We ran optB86b-vdW on CsRbIn2Br6 (Cm) (remark: doubtful: it includes the strain energy of another functional's geometry) and found that its alloy formation enthalpy from the Imm2 parent compounds CsInBr3 and RbInBr3 is 0.664 meV/atom.